{"compound": "SrPb2Se3", "space_group": "Immm", "method": "r²SCAN", "E_form [eV per atom]": -1.2}
{"compound": "Hf3Co2Ni3", "space_group": "P-62m", "method": "SevenNet-0 (machine-learned potential)", "remark": "doubtful: it relaxed to a cell whose proportions differ from the given one's by over 8%", "E_form [eV per atom]": -0.4}
{"compound": "C30H20OTe", "space_group": "P-1", "method": "DFT-LDA", "remark": "doubtful: it includes the strain energy of another functional's geometry", "E_form [eV per atom]": 0.0}
{"compound": "Pb2CaNAs", "space_group": "P4/mmm", "method": "HSE", "remark": "doubtful: it includes the strain energy of another functional's geometry", "E_form [eV per atom]": 0.0}
{"compound": "TaTi2S4Se2", "space_group": "P3m1", "method": "HSE06+D3(BJ)", "remark": "doubtful: it includes the strain energy of another functional's geometry", "E_form [eV per atom]": -1.2}
{"compound": "Eu4Sb2O", "space_group": "I4/mmm", "method": "GGA-PBEsol", "E_form [eV per atom]": -1.7}
{"compound": "CrRuIr2", "space_group": "P4/mmm", "method": "r²SCAN", "remark": "doubtful", "E_form [eV per atom]": -0.2}
{"compound": "ZnInBiTe", "space_group": "R3m", "method": "optPBE-vdW", "E_form [eV per atom]": -0.2}
{"compound": "Ag8Zr", "space_group": "I4/mmm", "method": "DFT-LDA", "E_form [eV per atom]": 0.0}
{"compound": "Re5Si", "space_group": "Cmmm", "method": "GGA-PBEsol", "E_form [eV per atom]": 0.1}
{"compound": "MoRu5", "space_group": "Cmmm", "method": "SevenNet-0 (machine-learned potential)", "E_form [eV per atom]": -0.1}
{"compound": "CoNiAl", "space_group": "I4mm", "method": "BEEF-vdW", "E_form [eV per atom]": -0.3}